Calculated properties

A neutral vacant yttrium site (Va_Y) in a sheet of YHSe₂ (32-atom cell) was studied in HSEsol (remark: doubtful), where its ionization energy equals 5.4 eV.
the zincblende beryllium monoxide (110) surface (13.4 Å film) was studied in LAK, where its ionization energy equals 7.7 eV.